r²SCAN gives a (11-20) slab of hafnium zinc indium carbide (Hf4ZnInC2) (No. 187) (6.5 Å thick) a DOS near E_F (about ±0.2 eV) of 0.615 states/eV per atom.
HSE gives a (110) film of Mg2ZrTi intermetallic (ca. 8 Å thick, outermost magnesium exchanged for zinc) a DOS near E_F (about ±0.2 eV) of 0.679 states/eV per atom.
EV93 predicts that a (0001) slab of scandium aluminum silicide (ScAl2Si2) (No. 164) (6.2 Å thick) has a DOS near E_F (about ±0.2 eV) of 0.503 states/eV per atom.
rev-vdW-DF2 predicts that a sheet of MnS2 (P63mc) (4 layers) has a DOS near E_F (about ±0.2 eV) of 0.462 states/eV per atom, a spin polarisation near the Fermi level of -15.20 % and a largest single-site spin moment (m_max) of 2.723 μB.